Calculated properties

Calculations on In$_3$GaTe$_2$Se$_2$ (No. 22) ((100) biaxial strain, ε = +1%) with GGA-PBE yield a unit cell dimension a of 7.002 Å, a unit cell dimension b of 11.77 Å, a length of lattice vector c of 11.88 Å, a theoretical density of 5.613 g/cc, an average nearest-neighbor distance ⟨d$_{NN}$⟩ of 2.911 Å and a shortest center-to-vertex distance in the Te coordination polyhedron of 2.840 Å. With GGA-PBE, we obtain for AlCu intermetallic (No. 156) a unit cell dimension a of 2.789 Å, a length of lattice vector c of 12.41 Å, a theoretical density of 5.393 g/cc and an average nearest-neighbor distance ⟨d$_{NN}$⟩ of 2.578 Å. As measured, AlCu (body-centered orthorhombic) has a density of 5.13 g/cm³.